Q: What does r2SCAN+rVV10 give for Ba3Ge2H2O6 (R-3m, No. 166)?
A: The bulk modulus is 70 GPa.

Task: estimate the G0W0 from r2SCAN result for Bi2Ti4O11 (C2/c).
Answer: calculated band gap by G0W0 3.83 eV
When Bi2Ti4O11 (C2/c) is measured, the optical gap is 3.24 eV (monoclinic, powder, UV-Vis diffuse reflectance).

Q: What does r2SCAN+rVV10 give for B3ON2F (P21, No. 4)?
A: The formation energy is -2.0 eV per atom.

Task: estimate the r2SCAN result for the (110) W3TaB4 surface (Pmm2, No. 25).
Answer: surface energy 2.6 J/m²

Task: estimate the r2SCAN result for the (201) Ga3Pt5 surface (Pbam, No. 55).
Answer: surface energy 1.2 J/m²

Task: estimate the HSE06 result for Sn3HfMg2I14 (P1, No. 1).
Answer: calculated band gap 2.3 eV

Task: estimate the r2SCAN result for the (10-11) skutterudite Rh2Ge3Se3 surface.
Answer: work function 4.8 eV

Q: What does r2SCAN give for Ga10Zn5Ge5As4P16 (I-4, No. 82)?
A: The formation energy is -0.4 eV per atom.

Q: What does r2SCAN give for the (113) GaHf3Si2 surface (Cmcm, No. 63)?
A: The surface energy is 1.7 J/m².

Q: What does r2SCAN+rVV10 give for the (103) ZnCd2MgS4 surface (I-4, No. 82)?
A: The surface energy is 0.8 J/m².

Q: What does r2SCAN give for AlLaSrO4 (Cmcm, No. 63)?
A: The density is 5.94 g/cm³, the energy above competing phases is 8 meV/atom and the cohesive energy is 6.40 eV/atom.
As measured, AlLaSrO4 (tetragonal, I4/mmm) has a density of 5.93 g/cm³.

Q: What does r2SCAN give for CdAgBa3S3F3 (C222, No. 21)?
A: The magnetic moment is 0.0 μB per atom.

Task: estimate the r2SCAN result for adamite (Zn2AsO5H).
Answer: bulk modulus 89 GPa

Q: What does r2SCAN give for Ca2Ni2O5 (Pbam)?
A: The shear modulus is 63 GPa and the Young's modulus is 164 GPa.

Task: estimate the r2SCAN result for Ir10Co8Mn2B (P63/mmc, No. 194).
Answer: volume 13 Å³ per atom

Q: What does r2SCAN give for Au6Mo2Ti2N3 (R-3m, No. 166)?
A: The formation energy is -0.6 eV per atom.

Q: What does r2SCAN give for WTa27ZnSi8N40 (R3m, No. 160)?
A: The energy above competing phases is 60 meV/atom.

Task: estimate the r2SCAN+U result for AgV2O6 (P-1).
Answer: largest atomic moment 0.37 μB, magnetisation 0.00 T and lead of parallel spins over the best other order -47 meV per magnetic atom

Task: estimate the r2SCAN result for SnSr2O3 (P21/c, No. 14).
Answer: volume 18 Å³ per atom

Q: What does r2SCAN+D4 give for TiCl2 (P63/mmc, No. 194)?
A: The shear modulus is 20 GPa and the Young's modulus is 48 GPa.

Task: estimate the r2SCAN result for Al12Ag13LaO26 (R-3, No. 148).
Answer: density 6.33 g/cm³ and cohesive energy 5.17 eV/atom

Task: estimate the r2SCAN result for PtPa (Pm-3m, No. 221).
Answer: magnetic moment 0.4 μB per atom

Task: estimate the G0W0 with spin-orbit coupling result for Tl2ZnTe2 (Ibam).
Answer: calculated band gap 1.1 eV

Task: estimate the HSE06 result for Pb11In6SnTe12I6 (Cm).
Answer: calculated band gap 0.5 eV

Task: estimate the r2SCAN+rVV10 result for Bi2Tl (P6/mmm, No. 191).
Answer: bulk modulus 48 GPa

Task: estimate the G0W0 with the Bethe-Salpeter equation (from r2SCAN) result for PbGe2O5 (P21/c, No. 14).
Answer: energy of the lowest direct exciton by G0W0 and the Bethe-Salpeter equation 4.99 eV and calculated binding energy of the exciton that the optical gap counts 0.78 eV

Q: What does r2SCAN give for Sn2Al7Ni8 (P-3m1, No. 164)?
A: The density is 6.69 g/cm³, the energy above competing phases is 52 meV/atom, the cohesive energy is 4.57 eV/atom and the states at Fermi level is 0.32 per eV per atom.

Q: What does r2SCAN give for AlZr4C2 (Cmcm, No. 63)?
A: The bulk modulus is 152 GPa.

Q: What does r2SCAN give for Hf3Sr2N5 (R-3m, No. 166)?
A: The magnetic moment is 0.0 μB per atom.

Q: What does r2SCAN+rVV10 give for Ag2Cs3H4Br4F5 (P-42m, No. 111)?
A: The density is 4.19 g/cm³, the energy above competing phases is 11 meV/atom and the cohesive energy is 3.25 eV/atom.

Q: What does r2SCAN give for Ge2MoN4 (P21/m, No. 11)?
A: The largest atomic moment is 0.69 μB, the magnetisation is 0.00 T and the lead of parallel spins over the best other order is -68 meV per magnetic atom.

Task: estimate the r2SCAN result for BeCo3Si2 (Cmmm, No. 65).
Answer: largest atomic moment 0.61 μB, magnetisation 0.30 T, size of the spin polarisation at Fermi level 58 % and lead of parallel spins over the best other order 13 meV per magnetic atom